[DFT (LDA)] WRuAl2 in I4/mmm: density of states within about 0.2 eV of the Fermi energy = 0.708 states/eV per atom, mean Fermi velocity ⟨vF⟩ = 5.297 10⁵ m/s